Computed values

Q: What does rev-vdW-DF2 give for sigma-phase Nb2Al?
A: The cell volume per atom is 17 Å3/atom.

Task: estimate the LAK + Boltzmann transport with a constant relaxation time result for LiBaGe2 [Pnma, No. 62] (crystal structure from r2SCAN, cell edges b, a, c in order of increasing length) (remark: the same calculation in r2SCAN missed its lab check on Hall coefficients for a constant mean free path; the mean Hall coefficient's sign depends on the scattering that is assumed; so anisotropic that a polycrystal's value can lie far from the mean).
Answer: ordinary Hall coefficient for B ∥ a and ω_cτ ≪ 1 at 295 K (R_H < 0 for electrons) 5.66 ×10⁻¹⁰ m³/C, ordinary Hall coefficient R_0 at 295 K in a weak field parallel to b (negative for electron-like carriers) 3.23 ×10⁻¹⁰ m³/C, normal Hall coefficient at 295 K in a weak magnetic field parallel to c (negative for n-type conduction) 3.16 ×10⁻¹⁰ m³/C and directional mean of the ordinary Hall coefficient for ω_cτ ≪ 1 at 295 K (R_H < 0 for electrons) 4.02 ×10⁻¹⁰ m³/C

Task: estimate the r2SCAN-D4//ωB97X-D3(BJ) result for the dissociative attachment process e + MnI(CO)2 → I + Mn(CO)2⁻ in the gas phase (remark: not checked against measurements; a ground state's spin is unsure).
Answer: minimum energy thermochemically required for the reaction at 0 K 1.90 eV

Q: What does r2SCAN ΔSCF give for an O atom (neighbours Ga at 1.87 Å (which has 4 O), Ga at 1.99 Å (4 O), Zn at 2.06 Å (4 O), Zn at 2.12 Å (4 O); 2.55 Å from the defect) at an O vacancy holding one H (charge +1; as H on metal; the missing O was bonded to 2 In, 1 Ga and 1 Zn; nearest metals In at 2.1 Å, Zn at 2.2 Å, In at 2.2 Å, Ga at 2.5 Å and Zn at 3.0 Å) in amorphous indium gallium zinc oxide with an atomic ratio of In:Ga:Zn = 2:1:1 (remark: not checked against measurements; a learned potential made the glass; without the cell's charged background, about 0.2 eV higher per unit of positive charge)?
A: The ΔBE(O 1s) relative to the O mean in the defect-free film is 0.87 eV.

Q: What does HSE06 hybrid DFT give for ZrAu3 [Pmmn, No. 59] (a < b setting) (remark: not checked against measurements)?
A: The G/A (ballistic) across (111) is 0.503 ×10¹⁵ S/m² and the average Sharvin conductance per unit area over all plane orientations is 0.525 ×10¹⁵ S/m².

Q: What does r2SCAN meta-GGA give for an O atom (bonded to 2 In and 1 Ga; 3.21 Å from the defect) at interstitial H (charge +1; as a hydroxyl; nearest metals In at 2.7 Å, In at 2.8 Å, Zn at 2.9 Å, In at 3.2 Å and In at 3.6 Å) in InGaZnO4 (amorphous, low density, 4.75 g/cm³) (remark: not checked against measurements; a learned potential made the glass; includes a lasting rearrangement of the glass; without the cell's charged background, about 0.2 eV higher per unit of positive charge; with the core hole its sign may differ)?
A: The O 1s XPS binding energy shift (initial-state approximation) referenced to the mean of all O sites in the defect-free film is -0.01 eV and the initial-state O 1s core-level shift (CLS) from the same atom's binding energy in the pristine structure is 0.09 eV.

Task: estimate the transition-state theory on ωB97M-V//r2SCAN+rVV10 result for the reaction O-H* + Ru(chd)(CO)3 → O-Ru(CO)3(chd·H)* (Ru(chd)(CO)3 = tricarbonyl(1,3-cyclohexadiene)ruthenium) at a full inhibitor layer of bis(dimethylamino)dimethylsilane (bound by SiMe2(NMe2)2 + H* → SiC4H12N* + C2H7N; 2.1 per nm²), less one molecule per cell, on OH-terminated amorphous SiO2 (4.1 OH nm⁻²) (1.45 nm² periodic slab, gas held at 10 Pa) (remark: not checked against measurements; an unconfirmed saddle; one patch of a glass that a learned potential made; the reference layer relaxed to a lower form; the slab has a lower form; with estimated vibrations).
Answer: log k (base 10, k in s⁻¹) for the surface reaction from the adsorbed state at 250 °C -2.0

Q: What does CCSD(T)//ωB97X-D3(BJ) give for the gas-phase ion-pair dissociation e⁻ + PF4 → PF3⁺ + F⁻ + e⁻ (remark: not checked against measurements)?
A: The minimum energy thermochemically required for the reaction at 0 K is 10.32 eV.

Q: What does RPBE//rev-vdW-DF2 give for the reaction CH3CH* → CH2CH* + H* on Si-terminated NbSi2(10-12) (remark: not checked against measurements)?
A: The energy of reaction with all species adsorbed separately is 0.01 eV.

Q: What does RPBE//rev-vdW-DF2 give for the reaction Ti(CH3)* → Ti(CH2)* + H* on Al-terminated γ-TiAl(110) (remark: this method puts whole depositions too far uphill; may include the slab's own magnetism)?
A: The energy of reaction with all species adsorbed separately is -0.01 eV.

Task: estimate the harmonic transition-state theory on r2SCAN+rVV10//rev-vdW-DF2 result for the reaction SiCl2* → SiCl* + Cl* on Si-terminated tetragonal WSi2(112) (remark: the same calculation in rev-vdW-DF2 missed its lab check on barriers).
Answer: log10 of the forward rate coefficient in s⁻¹ at 200 °C 8.8, log10 of the forward rate coefficient in s⁻¹ at 300 °C 9.4, log10 of the forward rate coefficient in s⁻¹ at 400 °C 9.9, base-10 logarithm of the per-site reverse rate constant in s⁻¹ at 300 °C and unit coverages 6.7 and log10 of the reactive uptake coefficient per gas-surface collision at T = 300 °C 0.0

Task: estimate the PBE0-D3(BJ)//ωB97X-D3(BJ) result for the gas-phase dissociative electron attachment e⁻ + MoF3Cl → MoF3 + Cl⁻ (remark: not checked against measurements).
Answer: minimum energy thermochemically required for the reaction at 0 K -0.20 eV

Task: estimate the transition-state theory on PBE0-D3(BJ) result for the gas-phase reaction Sb(OMe)3 → SbH(OMe)2 + HCHO (remark: not checked against measurements).
Answer: log10 of the HPL rate constant k∞ in s⁻¹ at 200 °C -7.6, log10 of the HPL rate constant k∞ in s⁻¹ at 300 °C -4.0 and log10 of the HPL rate constant k∞ in s⁻¹ at 400 °C -1.4

Q: What does ωB97M-V//ωB97X-D3(BJ) give for gas-phase negative ion formation via e⁻ + C2HCl3 → CHClCCl + Cl⁻ (parent molecule: trichloroethylene) (remark: not checked against measurements)?
A: The minimum energy thermochemically required for the reaction at 0 K is 0.27 eV.

Task: estimate the B3LYP-D4/C-PCM result for the first intermediate in the aqueous cleavage of the Si-N bond of SiF-NH at a corner of the cage Si4(NH)6, whose other corners bear H (a cluster model of silicon nitride) by water (3 further explicit waters, in pure water, associative path; at this point: adduct).
Answer: length of the Si–N bond to the leaving group 1.758 Å, internuclear separation R(Si–O) of the new bond 1.677 Å and bond angle between the newly attached and departing groups 121 °

Task: estimate the PBE0-D3(BJ)//ωB97X-D3(BJ) result for the gas-phase dissociation MnCl → Mn + Cl (remark: not checked against measurements).
Answer: 0 K bond dissociation energy 3.75 eV

Task: estimate the PBE0-D3(BJ)/SMD//B3LYP-D4 result for the aqueous Ge–O bond-breaking reaction between H2O and GeF3-OSiH3 (a molecular model of the oxide of SiGe) (3 additional explicit water molecules, pure water, associative mechanism) (remark: this method missed its lab check).
Answer: ΔG(TS4) vs. separated reactants (Ge–O cleavage, 25 °C) 3.5 kJ/mol and Gibbs free energy of the product complex relative to the separated reactants at 25 °C -25.0 kJ/mol

Task: estimate the rev-vdW-DF2 result for a 5-layer stack of WSe2 in AbA BcB AbA BcB CaC stacking (site letters run upward through the stack, cations lowercase and anions uppercase) (remark: not checked against measurements).
Answer: lattice parameter fixed to that of the isolated monolayer 3.299 Å, interlayer binding energy per unit area per interface 22.47 meV Å⁻², potential step (top vacuum minus bottom vacuum) -106.5 mV and out-of-plane 2D polarization (positive upward) -0.943 pC/m

Task: estimate the r2SCAN+rVV10 result for a free-standing (101) film of 8 cation layers cut from polar orthorhombic (Pca21) Hf0.5Zr0.5O2 (polar axis c, Hf and Zr in alternate planes, with 4 H2O taken up on each face per 37 Å² cell) (remark: not checked against measurements; includes the effect of the field from its faces' net charge; it may have no barrier to the lower form; only metastable).
Answer: surface excess energy per unit area relative to the parent crystal and gaseous H2O at 0 K, averaged over both sides -0.322 J m⁻², energy with respect to the bulk monoclinic (P21/c) phase and isolated H2O at 0 K -53.8 meV per cation and relative energy (vs. this slab's lowest-energy structure found) 31 meV per cation

Q: What does PBEsol ΔSCF on HSE06 geometries give for an O atom (bonded to 2 Al at 1.75 Å and 1 In at 2.15 Å; 1.3 Å into the amorphous Al2O3 from the interface) in a stack of cation-terminated In0.5Ga0.5As(001) capped with Al2O3 (remark: atoms' shifts narrowly missed their lab check; one small model of the interface; the alloy is an ordered stand-in)?
A: The O 1s binding energy shift relative to the average inside the amorphous Al2O3 is -0.61 eV, the O 1s BE shift due to initial-state effects, relative to the average BE inside the a-Al2O3 layer is 0.08 eV and the core-hole screening contribution to the O 1s shift with respect to the average line in the interior of the amorphous Al2O3 is -0.69 eV.

Task: estimate the RPBE//rev-vdW-DF2 result for the reaction Si(CH3)(OC(CH3)(CHC(CH3)(O)))* → acac* + SiCH3* on Co(0001) (acac: acetylacetonate) (remark: not checked against measurements).
Answer: energy of reaction with all species adsorbed separately 0.04 eV

Task: estimate the HSE06 on r2SCAN+rVV10 geometries result for substitutional Al on the Ga site at the 180° domain wall lying in the (21-30) plane of wurtzite GaN (IDB*-type boundary kinked every 2½ cells, advancing by displacement of its kinks, defect in the 0 charge state, 87 Å² of wall per defect) (remark: not checked against measurements).
Answer: defect binding energy at the domain wall, where positive values favour binding 0.062 eV and magnitude of ΔE between the domains on either side of the wall 0.000 eV

Q: What does LAK on r2SCAN geometries give for an O atom (bonded to 2 Ga and 1 Zn; 2.99 Å from the defect) at interstitial H (charge -1; as H on metal; nearest metals In at 1.8 Å, Ga at 1.9 Å, Zn at 3.3 Å, In at 3.4 Å and In at 3.4 Å) in amorphous indium gallium zinc oxide with an atomic ratio of In:Ga:Zn = 2:2:1 (remark: such values missed their lab check; a learned potential made the glass; usually not the lowest form at this charge; includes a lasting rearrangement of the glass)?
A: The electric quadrupole coupling constant C_Q of the O-17 nucleus is 4.90 MHz.

Q: What does transition-state theory on r2SCAN+rVV10 give for the reaction Mo(CO)6 → Mo(CO)5* + CO* at a full inhibitor layer of bis(dimethylamino)dimethylsilane (bound by SiMe2(NMe2)2 → SiC4H12N* + C2H6N*; 1.3 per nm²) on W(110) (clean surface) (1.48 nm² periodic slab, gas held at 10 Pa) (remark: not checked against measurements; from a constrained structure, not a true saddle; other bonds change too; the inhibitors move aside, over an unknown barrier; the rate leaves out the wait in a deeper state, so may be far too fast; the top may be a constrained point on the way into the layer; with estimated vibrations)?
A: The Arrhenius activation energy of the reaction from the adsorbed state at 250 °C is 0.10 eV, the log10 of the frequency factor for reaction of the adsorbed molecule in s⁻¹ at 250 °C is 10.4, the log k (base 10, k in s⁻¹) for the surface reaction from the adsorbed state at 250 °C is 9.5, the log10(k_rev/s⁻¹) at 250 °C is -10.4 and the log10 of the fraction of impinging molecules that react at 250 °C is -3.7.